First-principles data

Within r²SCAN, an O atom (bonded to 1 In and 2 Ga at 1.86 to 2.14 Å) in amorphous InGaZnO4 (cooled at 270 K/ps) (defect-free, quenched sample 6) (remark: such values missed their lab check; a learned potential made the glass) is found to have a ¹⁷O quadrupole coupling constant (C_Q) of 4.72 MHz and a quadrupolar asymmetry of 0.54.